Computed values

In on Al's site in alpha-Al2O3 (space group R-3c) (charge -1, spin 1/2, about C3 symmetry, nucleus: Al with 6 O at 1.82 to 1.99 Å, 3.74 Å from the atom with the most spin, mean of 3 alike) was studied in PBEsol on HSE06 geometries (remark: this charge is never the stable one), where its ²⁷Al CQ equals -3.43 MHz and its integrated spin magnetization in the atom's Voronoi volume equals 0.002 electrons.
Ge on N's site in wurtzite AlN (space group P63mc) (charge +1, spin 1, about Cs symmetry, nucleus: Al with 3 N at 1.86 to 1.88 Å and 1 Ge at 2.28 Å, 2.28 Å from the atom with the most spin) was studied in r2SCAN on HSE06 geometries (remark: the sign means little, as η is near 1), where its ²⁷Al CQ equals -4.49 MHz.